{"formula": "2D TiOBr2 (monolayer, NbOI2 prototype)", "case": "coherent P → −P switching at fixed lattice parameters, s the all-atom path length", "xc": "r²SCAN+rVV10", "remark": "not checked against measurements", "polar displacement of the metal atoms along the metal–oxygen chains at path length s = 0.06 Å [Å]": 0.18, "polar displacement of the metal atoms along the metal–oxygen chains at path length s = 0.14 Å [Å]": 0.15, "polar displacement of the metal atoms along the metal–oxygen chains at path length s = 0.22 Å [Å]": 0.09, "polar displacement of the metal atoms along the metal–oxygen chains at path length s = 0.33 Å [Å]": 0.02, "polar displacement of the metal atoms along the metal–oxygen chains at path length s = 0.44 Å [Å]": 0.00}